Task: estimate the PBE0-D3(BJ)/SMD//B3LYP-D4 result for the aqueous cleavage of the Si-O bond of Si(OH)-O at a corner of the prism Si6O9, on the edge between its two triangles, whose other corners bear H (a cluster model of SiO2) by water (in neat water with 3 additional explicit waters, associative route) (remark: this method missed its lab check; the change with temperature is unreliable).
Answer: log10 of the Eyring rate per bond in s⁻¹ (80 °C, in pure water) -2.5 and log10 of the Eyring rate per bond in s⁻¹ (160 °C, in pure water) -1.4

Task: estimate the r²SCAN-D4/SMD//B3LYP-D4 result for hydrolysis of the Ga–P bond in the GaP cluster model Ga(OH)2(H2O)-PH2 by H2O in aqueous solution (hydrolyzed in pure water, 6 more waters included explicitly) (remark: this method missed its lab check; the change with temperature is unreliable; the metal has fewer neighbors than in many solids, so may react far more easily than its film; the metal may hold too few waters; ωB97M-V's barriers on metals are below measured ones).
Answer: log10 of the Eyring rate per bond in s⁻¹ (80 °C, in pure water) 5.2 and log10 of the Eyring rate per bond in s⁻¹ (160 °C, in pure water) 6.1

Task: estimate the r²SCAN-D4/SMD//B3LYP-D4 result for the etch reaction of Si(OH)3-SiH3 with NH4⁺/F⁻ (silicon cluster model, Si-Si bond breaking, aqueous) (associative route in 1 M pre-associated etchant with 3 extra explicit solvent waters) (remark: this method missed its lab check; the change with temperature is unreliable).
Answer: log10 of the Eyring rate per bond in s⁻¹ (80 °C, 1 mol/L of preassociated etchant) 3.2

Task: estimate the LC-ωPBE-D3(BJ)/SMD//B3LYP-D4 result for the aqueous cleavage of the Zr-O bond of Zr(OH)3-OZr(OH)3 (a cluster model of ZrO2) by HF with H3O⁺ (3 further explicit waters, etchant at 1 mol/L, its parts already together, a path on which the metal first binds the new group) (remark: this method missed its lab check; the change with temperature is unreliable; the metal has fewer neighbors than in many solids, so may react far more easily than its film; the metal may hold too few waters; ωB97M-V's barriers on metals are below measured ones; forms with a further bridge, which can be much lower, were left out).
Answer: log10 of the Eyring rate per bond in s⁻¹ (80 °C, 1 mol/L of preassociated etchant) 5.6

Q: What does r²SCAN-D4/SMD//B3LYP-D4 give for the aqueous cleavage of the Si-N bond of SiF3-N(SiH3)2 (a cluster model of silicon nitride) by water (helped by HF) (3 further explicit waters, etchant at 1 mol/L, associative path) (remark: this method missed its lab check; the change with temperature is unreliable; a structure keeps a stray imaginary mode; ωB97M-V's Si-N barriers are far below those from measured etch rates)?
A: The log10 of the Eyring rate per bond in s⁻¹ (80 °C, 1 mol/L of etchant) is 2.5.

Q: What does PBE0-D3(BJ)/SMD//B3LYP-D4 give for the aqueous cleavage of the Si-N bond of SiCl(OH)2-NHSiH3 (a cluster model of nitride with leftover Cl) by water (helped by H3PO4) (3 additional explicit water molecules, 1 M etchant, associative mechanism) (remark: this method missed its lab check; the change with temperature is unreliable; ωB97M-V's Si-N barriers are far below those from measured etch rates)?
A: The log10 of the Eyring rate per bond in s⁻¹ (80 °C, 1 mol/L of etchant) is 4.4 and the log10 of the Eyring rate per bond in s⁻¹ (160 °C, 1 mol/L of etchant) is 4.0.

Q: What does LC-ωPBE-D3(BJ)/SMD//B3LYP-D4 give for rupture of the Si–O linkage of SiF3-OSi(OH)3 (a molecular model of SiO2) on attack by HF together with HCl in water (associative route in 1 M pre-associated etchant with 3 extra explicit solvent waters) (remark: this method missed its lab check; the change with temperature is unreliable)?
A: The log10 of the Eyring rate per bond in s⁻¹ (80 °C, 1 mol/L of preassociated etchant) is 6.1.

Task: estimate the PBE0-D3(BJ)/SMD//B3LYP-D4 result for the aqueous cleavage of the Si-O bond of Si(OH)-O at a bridgehead of the cage Si(OSiH2O)3SiH (a cluster model of SiO2) by HF with H3O⁺ (associative route in 1 M pre-associated etchant with 3 extra explicit solvent waters) (remark: this method missed its lab check; the change with temperature is unreliable).
Answer: log10 of the Eyring rate per bond in s⁻¹ (80 °C, 1 mol/L of preassociated etchant) 0.0